{"formula": "(001)-oriented B2F10HPr surface", "sg": "P2_1/m", "case": "terminated by 2 F (out of HF3) over B, F, F, HF (out of HF3) and F, from the bulk band edges", "xc": "DFT (r2SCAN)", "remark": "4f levels left out", "electron affinity [eV]": 3.7}
{"formula": "(010)-oriented Ga2S4Sr surface", "sg": "Fddd", "case": "terminated by S over Ga, from the bulk band edges", "xc": "DFT (r2SCAN)", "electron affinity [eV]": 3.7}
{"formula": "(111)-oriented L12 CrPt3 surface", "sg": "Pm-3m", "case": "terminated by CrPt3 over CrPt3", "xc": "DFT (r2SCAN)", "Cr magnetic moment (topmost sites, within atomic spheres) [Bohr magnetons]": 3.48}
{"formula": "Cu2GeHgSe2Te2", "sg": "C2", "case": "Cu-site vacancy, in the growth regime where the defect forms most readily", "xc": "r²SCAN+rVV10 with HSE06 band edges", "formation energy (charge 0, Fermi level at VBM) [eV]": 0.33, "formation energy (charge -1, Fermi level at VBM) [eV]": 0.39}
{"formula": "Bi2O3", "sg": "P21/c", "case": "O vacancy, site 4e at 0.22 0.56 0.57", "xc": "r²SCAN with HSE06 band edges", "PL FWHM (300 K, hole capture, initial charge 0) [eV]": 0.53}
{"formula": "As4FeSi4", "sg": "P1", "case": "Se on the As site, Wyckoff position 1a (0.16, 0.02, 0.31)", "xc": "DD-RSH-CAM", "E(+/0) - E_VBM [eV]": 1.30, "E_CBM - E(+/0) [eV]": 0.03}
{"formula": "KAl2Br7", "sg": "P21/c", "case": "(001) surface, ending in Al over Br, from the bulk band edges", "xc": "r²SCAN+rVV10", "electron affinity [eV]": 2.6}
{"formula": "In2O7Ti2", "sg": "C2/m", "case": "O-site vacancy, Wyckoff position 2c at (0, 0, 0.5), growth conditions giving the defect its lowest formation energy", "xc": "r²SCAN with HSE06 band edges", "remark": "further charges may be stable", "formation energy (charge +2, Fermi level at VBM) [eV]": -4.51, "formation energy (charge +1, Fermi level at VBM) [eV]": -0.68, "formation energy (charge 0, Fermi level at VBM) [eV]": 2.93}
{"formula": "BrF3RbSb", "sg": "P-1", "case": "native Br interstitial", "xc": "r²SCAN with HSE06 band edges", "E(+/0) - E_VBM [eV]": 1.43, "E_CBM - E(+/0) [eV]": 3.35, "E(0/-) - E_VBM [eV]": 1.63, "E_CBM - E(0/-) [eV]": 3.14}
{"formula": "ferroelectric orthorhombic O2Zr", "case": "Co at an interstitial site, in the growth regime where the defect forms most readily", "xc": "r²SCAN with HSE06 band edges", "remark": "further charges may be stable", "defect formation enthalpy with the Fermi energy at midgap [eV]": 2.62}
{"formula": "Ba4Y2Cu5FeO14", "sg": "Cmmm", "xc": "DFT (r2SCAN)", "mean atomic volume [Å³/atom]": 13}
{"formula": "NiPZr2", "sg": "P2_1/m", "case": "nickel–zirconium anti-site defect pair, charge: 0", "xc": "DFT (r2SCAN)", "antisite pair formation energy (nearby sites) [eV]": 4.65}
{"formula": "Ba4F17La3", "sg": "P1", "case": "H at an interstitial site", "xc": "DD-RSH-CAM", "remark": "further charges may be stable", "E(+/-) - E_VBM [eV]": 7.31, "E_CBM - E(+/-) [eV]": 4.22}
{"formula": "(001)-oriented BCMn2Sc surface", "sg": "Cmcm", "case": "terminated by half a layer of ScB over Mn", "xc": "DFT (r2SCAN)", "mean tensile surface stress (τ11 + τ22)/2 [N/m]": -0.2}
{"formula": "(103)-oriented Ni2P2Sc surface", "sg": "I4/mmm", "case": "terminated by Ni over P", "xc": "DFT (r2SCAN)", "mean tensile surface stress (τ11 + τ22)/2 [N/m]": 2.1}
{"formula": "Mo2Se3S", "sg": "P3m1", "xc": "r²SCAN+rVV10", "energy above the hull (EAH) [meV per atom]": 7, "cohesive energy Ec [eV atom⁻¹]": 4.67, "mass density [g/cm^3]": 6.39}
{"formula": "CaF8In2", "sg": "C2/m", "case": "O on the F site, Wyckoff site 8j, x = 0.14, y = 0.19, z = 0.32, optimal growth conditions for forming the defect", "xc": "r²SCAN with HSE06 band edges", "remark": "further charges may be stable", "defect formation enthalpy with the Fermi energy at midgap [eV]": 1.99}
{"formula": "Sc2O2S", "sg": "P63/mmc", "case": "self-trapped electron", "xc": "DFT (r2SCAN)", "remark": "no self-trapped carrier was found", "trapping energy [eV]": 0.00}
{"formula": "(110)-oriented LTO La2NiO4 surface", "case": "terminated by half a layer of Ni over La", "xc": "r²SCAN+U", "onset of empty surface states below the bulk CB edge [eV]": 0.60, "mean tensile surface stress (τ11 + τ22)/2 [N/m]": 0.1}
{"formula": "(111)-oriented FeGa12Tb4 surface", "sg": "Im-3m", "case": "terminated by 3 Ga over Tb4Ga6 and, on the other side, terminated by Fe over 3 Ga", "xc": "DFT (r2SCAN)", "average surface formation energy [J m⁻²]": 1.17, "average isotropic surface stress (positive = tensile) [N/m]": 1.8}
{"formula": "F3Sc", "sg": "Pm-3m", "case": "Zr on the Sc site, in the growth regime where the defect forms most readily", "xc": "r²SCAN with HSE06 band edges", "defect formation enthalpy with the Fermi energy at midgap [eV]": -2.38}
{"formula": "BeGe2N4Zn", "sg": "I-4", "case": "Ge-site vacancy, 2d position, fractional coordinates 0, 0.5, 0.75", "xc": "r²SCAN with HSE06 band edges", "remark": "further charges may be stable", "E(4+/3+) - E_VBM [eV]": 0.29, "E_CBM - E(4+/3+) [eV]": 3.53, "E(3+/2+) - E_VBM [eV]": 0.39, "E_CBM - E(3+/2+) [eV]": 3.44, "E(2+/+) - E_VBM [eV]": 1.21, "E_CBM - E(2+/+) [eV]": 2.62}
{"formula": "antifluorite Mg2Si", "case": "native Mg interstitial", "xc": "r²SCAN with HSE06 band edges", "remark": "further charges may be stable", "E(2+/+) - E_VBM [eV]": 0.53, "E_CBM - E(2+/+) [eV]": 0.04, "E(+/0) - E_VBM [eV]": 0.55, "E_CBM - E(+/0) [eV]": 0.01}
{"formula": "β-N4Si3", "case": "C–vacancy pair moving on the N sublattice, neutral", "xc": "DFT (r2SCAN)", "remark": "In r2SCAN a form with the empty site further from the guest, or the host further rearranged, lies up to 0.4 eV below the lowest compact form; The program warned of excitonic_instability at the lowest form or on the highest hop, so an electronic state may not be the lowest; At the highest saddle the closed shell isn't the lowest electronic state; this method missed its lab check", "migration barrier at least along [0 0 1] [eV]": 5.19}